formula, symmetry, case, theory, remark, result
zinc-blende GaP, F-43m, "interstitial H, charge -1, C3v symmetry, local vibrational mode: the 2nd highest of 2, a bend or wag of H across its bond to Ga, 2-fold degenerate", PBEsol at r2SCAN's lattice, -, "harmonic wavenumber (64-site cell, one k-point) 793 cm-1"
"Si(100)-(2×1), with one H on each dimer atom", -, "band of the symmetric Si-C stretch of CH3 bonded to Si (one mode per cell) at the reacting site after the step Si-H* + SiMe3(NMe2) → Si-SiMe3* + HNMe2, 1.2 nm² cell", rev-vdW-DF2, the product may have lower forms, harmonic wavenumber 606 cm-1
α-Al2O3, R-3c, "Ge on Al's site next to interstitial H, charge -1, C3 symmetry, local vibrational mode: the 2nd highest of 2, a bend or wag of H across its bonds to Ge and Al, 2-fold degenerate", r²SCAN, -, harmonic wavenumber 1198 cm-1; harmonic wavenumber (D in place of the defect's H) 886 cm-1
"SiO2(101) (α-cristobalite, 4.9 single silanols/nm²)", -, "band of the scissor of NH2 bonded to Mo (one mode per cell) at the reacting site after the step O-MoCl4* + NH3 → O-MoCl3(NH2)* + HCl (earlier: MoCl5 binds at O-H and loses Cl as HCl), slab model with a cell area of 1.6 nm²", GGA-PBEsol, such values missed their lab check in r2SCAN+rVV10; the product may have lower forms, harmonic wavenumber 1467 cm-1
gaseous ICN⁻, -, "doublet, anion of: cyanogen iodide", ωB97X-D3(BJ), -, harmonic wavenumber (mode 1 of 4 in ascending order) 77 cm-1; harmonic wavenumber (mode 2 of 4 in ascending order) 78 cm-1; harmonic wavenumber (mode 3 of 4 in ascending order) 204 cm-1; harmonic wavenumber (mode 4 of 4 in ascending order) 2222 cm-1
4H-carborundum, -, "H_i–N_i complex, 4H polytype, charge 0, Cs symmetry, local vibrational mode: the 3rd highest of 8, mainly a stretch of C-N", r²SCAN, -, harmonic wavenumber 1292 cm-1; harmonic wavenumber (¹⁵N in place of ¹⁴N at the defect's N) 1271 cm-1; harmonic wavenumber (¹³C in place of ¹²C at a C 1.09 Å from the defect's H) 1268 cm-1
gaseous W(O)H2⁻, -, "doublet, anion of: dihydridooxotungsten", ωB97X-D3(BJ), a ground state's spin is unsure, harmonic wavenumber (mode 1 of 6 in ascending order) 425 cm-1; harmonic wavenumber (mode 2 of 6 in ascending order) 514 cm-1; harmonic wavenumber (mode 3 of 6 in ascending order) 689 cm-1; harmonic wavenumber (mode 4 of 6 in ascending order) 1021 cm-1; harmonic wavenumber (mode 5 of 6 in ascending order) 1710 cm-1; harmonic wavenumber (mode 6 of 6 in ascending order) 1763 cm-1
Ge(100)-(2×1) surface made up of H–Ge–Ge–OH dimers with all OH groups on one side of the row, -, "band of the Ge-O stretch of OH bonded to Ge (3 modes per cell) at the reacting site before the step O-H* + SiMe3(NMe2) → O-SiMe3* + HNMe2, slab model with a cell area of 1.3 nm²", r2SCAN+rVV10, -, harmonic wavenumber (intensity-weighted mean) 654 cm-1; harmonic wavenumber with D in place of H 640 cm-1
Si2N2O, Cmc21, "C on N's site next to C on N's site, charge +2, C1 symmetry, local vibrational mode: the 2nd highest of 2, mainly a stretch of Si-C, in a phonon gap", RPBE at r2SCAN's lattice, "its lab check passed, but had no case like this; the structure may be metastable in r2SCAN; may lie within the host's longitudinal optical band", harmonic wavenumber 779 cm-1
dimerized 2×1 (100) surface of Si0.5Ge0.5 with one hydrogen atom chemisorbed on each dimer atom, -, "band of the bend of GeH bonded to three Si (mixed with the bend of GeH bonded to Ge and two Si; 2 modes per cell) at the reacting site before the step Si-H* + MoO2Cl2 → Si-MoO2Cl* + HCl, slab model with a cell area of 1.2 nm²", GGA-PBEsol, one random arrangement of the alloy, harmonic wavenumber (intensity-weighted mean) 542 cm-1
gallium mononitride, -, "In_Ga–H_i complex, charge -1, Cs symmetry, local vibrational mode: the 2nd highest of 3", PBEsol at r2SCAN's lattice, -, "harmonic wavenumber (72-site cell, one k-point) 1327 cm-1"
"hydroxylated m-HfO2(-111) surface (OH coverage: 2.3 nm⁻² terminal, 2.3 nm⁻² bridging)", -, "band of the bend of OH bonded to Hf (one mode per cell) at the reacting site before the step O-H* + SiMe2(NMe2)2 → O-SiMe2(NMe2)* + HNMe2, slab model with a cell area of 1.3 nm²", r2SCAN+rVV10, such values missed their lab check in r2SCAN+rVV10, harmonic wavenumber 689 cm-1
bare Ru(0001), -, "band of the symmetric Ru-O stretch of O bonded to C and three Ru (mixed with the skeletal bend at Ru bonded to O and 9 Ru; motion of the slab's own bonds; one mode per cell) at the reacting site before the step OMe* + H* → MeOH (earlier: MeOH dissociates at a bond to H), 1.0 nm² cell", r2SCAN+rVV10, such values missed their lab check in r2SCAN+rVV10, harmonic wavenumber 350 cm-1; harmonic wavenumber with D in place of H 333 cm-1
cubic Y2O3, Ia-3, "Al on Y's site next to interstitial H, charge +1, C1 symmetry, local vibrational mode: the 2nd highest of 6, a bend or wag of H across its bond to O", RPBE at r2SCAN's lattice, the structure may be metastable in r2SCAN, harmonic wavenumber 1029 cm-1
magnesium monoxide, -, "B_Mg–H_i complex, charge +2, Cs symmetry, local vibrational mode: the 2nd highest of 7, mainly a stretch of O-B", RPBE at r2SCAN's lattice, "its lab check passed, but had no case like this", harmonic wavenumber 1174 cm-1
bare Mo(110), -, "band of the in-plane vibration of H bonded to three Mo (mixed with the up-and-down vibration of H bonded to three Mo; the higher in wavenumber of 2 such; one mode per cell) at the reacting site before the step F* + H* → HF (earlier: HF dissociates at a bond to H), 1.1 nm² cell", rev-vdW-DF2, such values missed their lab check in r2SCAN+rVV10, harmonic wavenumber 839 cm-1